Sn3Ge2 (Imm2); N12; density of electronic states g(E) within roughly 0.4 eV on either side of the Fermi level 0.107 states/eV per atom
ZrTa2Pt2Se10 (P-3m1), neutral missing Se atom (v_Se) (site 5 of 5), 45-atom supercell, referenced to the pure elements; r2SCAN (remark: doubtful: it includes the strain energy of another functional's geometry); formation energy 1.82 eV
Ti3Fe3AsP2 (P-62m); MACE-MPA-0 (machine-learned potential); ΘD (elastic) 523.8 K
Ba2TaRuO6 (P4/mmm), neutral O vacancy (next to 1 Ru and 1 Ta), 30-atom cell; r2SCAN; density of electronic states g(E) within roughly 0.4 eV on either side of the Fermi level 0.134 states/eV per atom; spin polarization near the Fermi level 54.76 %; total spin moment ms of the cell 1 μ_B; maximum site-projected spin moment 1.108 μ_B
CrGeO4 (I41md), (110)-oriented surface, film thickness 4.4 Å; LDA; net magnetization 0.33 μB/atom
La4PdAg3 (P4/mmm), Zn incorporated on the Pd sublattice (Zn_Pd), substituted fraction x = 1/4; r2SCAN; density of electronic states g(E) within roughly 0.4 eV on either side of the Fermi level 0.890 states/eV per atom
Mo7RuN8 (P3m1), F substituting for N (site 4 of 4), 1 in 16; HSE06; density of electronic states g(E) within roughly 0.4 eV on either side of the Fermi level 0.280 states/eV per atom
Pb2Si3Ge5 (Imm2); LDA; density of electronic states g(E) within roughly 0.4 eV on either side of the Fermi level 0.128 states/eV per atom
Au6AgBi5In4 (Fmmm); PET-OMat-S (machine-learned potential); V/N 24.0 Å^3/atom
8H-SiC (P63mc), Cd substituting for Si (site 3 of 4), 3.12% Cd; r2SCAN (remark: doubtful: the moment doesn't fit the electron count, so bands are partly filled on this k-mesh); total spin moment ms of the cell 0.875 μ_B; maximum site-projected spin moment 0.131 μ_B
LaFeSi2 (Cmcm), (001)-oriented surface, film thickness 10.0 Å; r2SCAN (remark: doubtful); workfunction 3.60 eV
ScZr2In3 (Cmmm), (100)-oriented surface, film thickness 13.2 Å; optB88-vdW; workfunction 4.05 eV
MnAl (I41/amd), (101)-oriented surface, film thickness 9.9 Å; r2SCAN; workfunction 3.90 eV
PtAgBi2 (P-3m1), (10-10) surface, 7.7 Å film; r2SCAN (remark: doubtful); workfunction 4.24 eV
ScAgTe2 (P-3m1); PET-MAD-S 1.6+D3(BJ) (machine-learned potential); shear modulus (VRH average) 13.16 GPa; Young's modulus (Voigt–Reuss–Hill average) 36.72 GPa; elastic tensor component C11 84.73 GPa; elastic tensor component C12 48.58 GPa; elastic tensor component C13 47.09 GPa; elastic tensor component C33 73.81 GPa
Sn2PbCd2S5 (C2/m); r2SCAN (remark: doubtful: the cell and its end members may not have kept one structure); energy relative to the composition-weighted average of Pb3Cd2S5 and Sn3Cd2S5 in their C2/m forms -0.985 meV per atom
SrLaPt2P2 (P63/mmc), neutral P-on-Pt antisite, 36-atom cell, from the pure elements; MS0 (remark: doubtful: it includes the strain energy of another functional's geometry); formation energy 1.48 eV
YbHgSn (P63mc), (11-20)-oriented surface, film thickness 7.2 Å; PBEsol; γ_surf 0.86 J/m^2
BaSi7P10 (P1); SevenNet-0+D3(BJ) (machine-learned potential); B0 54 GPa
BaLa2Co (R-3m); PET-OMat-S (machine-learned potential); B0 18 GPa
Y2BiSbO8 (Cmmm); PBEsol; vt (polycrystal) 3.265 km/s; ΘD (elastic) 453.2 K
V2CGe (R3m), (11-20) surface, 5.9 Å film; HSE12s (remark: doubtful: it includes the strain energy of another functional's geometry); γ_surf 2.58 J/m^2
Ta10Ga6N (P-31m), Cd incorporated on the Ga sublattice (Cd_Ga), substituted fraction x = 1/12; TM (remark: doubtful: it includes the strain energy of another functional's geometry); substitution energy E_sub 2.42 eV
Sr2OTe (Cmcm), (110) surface, 8.1 Å film; MS-B86bl; valence band maximum below the vacuum level 4.09 eV
Sc2Cu2Zn (P4/mbm), (100)-oriented surface, film thickness 3.5 Å; PBEsol; workfunction 3.46 eV
TaVW4Mo2 (P-4m2), Zr incorporated on the Ta sublattice (Zr_Ta), substituted fraction x = 1/4; BEEF-vdW; density of electronic states g(E) within roughly 0.4 eV on either side of the Fermi level 0.509 states/eV per atom
La6InSn2 (P-62m), (10-10)-oriented surface, film thickness 7.5 Å; r2SCAN; workfunction 2.65 eV
CdZnO2 (Cmc21), (110) surface, 9.1 Å film; HSE12 (remark: doubtful: the cells may differ in a second way, such as a distortion that only some of them made, so their differences needn't come from the stated change); valence band maximum below the vacuum level 6.65 eV
SrMgLaIn (P4mm), (110) surface, 5.6 Å film; HSE06 (remark: doubtful: it includes the strain energy of another functional's geometry); γ_surf 0.68 J/m^2
AuBi, (001) film, approx. thickness 12 Å, Ag instead of the outermost Au; HSE06; workfunction 4.43 eV
MgZn2WO6 (R3); optB86b-vdW; calculated largest Eg near the Fermi energy 2.576 eV; calculated gap between the highest occupied and lowest unoccupied levels 2.576 eV
Mg4Au3As (R-3m), (10-10)-oriented surface, film thickness 5.3 Å; PBEsol; γ_surf 0.82 J/m^2